Calculated properties

According to r2SCAN, NbZn [Pm-3m] has a density of 8.24 g/cm³, an energy above competing phases of 259 meV/atom, a cohesive energy of 3.88 eV/atom and a states at Fermi level of 0.79 per eV per atom. According to r2SCAN, tetragonal ThRu₂P₂ [I4/mmm] has a density of 9.70 g/cm³, an energy above competing phases of 58 meV/atom, a cohesive energy of 6.14 eV/atom and a states at Fermi level of 0.49 per eV per atom. According to r²SCAN+rVV10, trigonal MnZr₂NS₂ [P3̄m1] has a density of 5.64 g/cm³, an energy above competing phases of 105 meV/atom, a cohesive energy of 5.97 eV/atom and a states at Fermi level of 0.36 per eV per atom. According to r2SCAN, hexagonal Zr₅MnIn₃ [P6₃/mcm] has a density of 7.22 g/cm³, an energy above competing phases of 69 meV/atom, a cohesive energy of 4.60 eV/atom and a states at Fermi level of 0.81 per eV per atom.